{"compound": "Cr3Ir", "space_group": "#223", "system": "platinum dopant on an iridium site, 1 in 8", "method": "rev-vdW-DF2", "remark": "doubtful: it includes the strain energy of another functional's geometry", "ΔE_sub [eV]": 0.22}
{"compound": "Hf2Au8Zn", "space_group": "#71", "method": "SevenNet-0 (machine-learned potential)", "E_f [eV per atom]": -0.40}